| crystal | space group | theory | result |
|---|---|---|---|
| V₂ScCsS₇ | C2 | r2SCAN+rVV10 | nearest neighbours (V–S) 2.10 Å; nearest neighbours (Sc–S) 2.57 Å; nearest neighbours (Cs–S) 3.46 Å |
| KVO₆S | P2₁2₁2₁ | r²SCAN | nearest neighbours (S–O) 1.44 Å; nearest neighbours (V–O) 1.59 Å; nearest neighbours (K–O) 2.71 Å |
| Ga₂Pd₃S₂ | R3̄m | r²SCAN | nearest neighbours (Pd–S) 2.32 Å; nearest neighbours (Ga–S) 2.65 Å; nearest neighbours (Pd–Ga) 2.70 Å |
| PtSr₄I₄ | C2/m | r2SCAN+rVV10 | nearest neighbours (Sr–Pt) 2.98 Å; nearest neighbours (Sr–I) 3.34 Å |